* Sc3IrO [R-3c, no. 167], (10-10) facet, 7.0 Å thick layer: r²SCAN average nearest-neighbor distance 2.210 Å, film thickness (nucleus to nucleus) 6.153 Å, minimum interatomic distance 2.035 Å
* Zr3FeCu [C2/m], (100) surface, 7.8 Å film: r²SCAN average nearest-neighbor distance 2.501 Å, film thickness (nucleus to nucleus) 6.876 Å, minimum interatomic distance 2.282 Å
* MgPt2In, (100)-oriented film, ~8 Å thick ({110} of the parent tetragonal lattice), outermost In replaced by Cd: PBEsol average nearest-neighbor distance 2.726 Å, distance between the outermost atomic planes 6.830 Å, distance from a substituent to the closest unsubstituted atom of the slab 2.808 Å
* Ta2NbWRu2 [Cmmm], (100) surface, 4.4 Å film: r²SCAN average nearest-neighbor distance 2.580 Å, film thickness (nucleus to nucleus) 2.218 Å, minimum interatomic distance 2.563 Å